Task: estimate the DFT-r2SCAN result for Fe2TlSe2 (space group C2/m, No. 12).
Answer: total magnetic moment per atom 0.00 Bohr magnetons per atom

Q: What does DFT-PBE give for Na9N3I8 (space group Immm, No. 71)?
A: The total magnetic moment per atom is 0.00 Bohr magnetons per atom.

Task: estimate the DFT-r2SCAN result for ZrAl4Cu3O12 (space group Im-3, No. 204) (remark: the magnetic order is undecided).
Answer: total magnetic moment per atom 0.05 Bohr magnetons per atom

Q: What does DFT-PBE give for double perovskite CrFeLa2O6 (space group R-3, No. 148)?
A: The total magnetic moment per atom is 0.20 Bohr magnetons per atom.

Task: estimate the DFT-r2SCAN result for InFe2Se2 (space group C2/m, No. 12).
Answer: total magnetic moment per atom 0.00 Bohr magnetons per atom

Q: What does DFT-r2SCAN give for Cu7O4 (space group R-3m) (remark: the magnetic order is undecided)?
A: The total magnetic moment per atom is 0.08 Bohr magnetons per atom.

Task: estimate the DFT-r2SCAN result for ordered Ca2CdAs0.5P1.5 (space group Cm, No. 8).
Answer: total magnetic moment per atom 0.00 Bohr magnetons per atom

Task: estimate the DFT-r2SCAN result for Ni9Mn8Li10Ge9 (space group Imm2, No. 44).
Answer: total magnetic moment per atom 0.87 Bohr magnetons per atom